According to r2SCAN+rVV10, Ag2CdSnTe3S (Cm) has a compression modulus of 46 GPa.
At the the study of adsorption in HSE06 (starting from r2SCAN's structures) level, the CsIn3O5 (101) surface (Pnma) shows a HSE06 adsorption energy of NH3 of -0.60 eV.